Computed values

Task: estimate the transition-state theory on HSE06-D3(BJ)//r2SCAN+rVV10 with a CCSD(T) cluster correction result for the reaction O-H* + InMe3 → O-InMe2* + CH4 (first ligand exchange) on dried amorphous SiO2, with strained, exposed Si and 1.4 free OH per nm² (1.45 nm² cell) (remark: r2SCAN+rVV10 missed its lab check on barriers; one patch of a glass that a learned potential made).
Answer: log10 of the rate of crossing the barrier in s⁻¹ (from the gas at 1 Torr, per free site, 100 °C) 4.3, log10 of the rate of crossing the barrier in s⁻¹ (from the gas at 1 Torr, per free site, 200 °C) 3.4, log10 of the rate of crossing the barrier in s⁻¹ (from the gas at 1 Torr, per free site, 300 °C) 2.9 and log10 of the rate of crossing the barrier in s⁻¹ (from the gas at 1 Torr, per free site, 400 °C) 2.6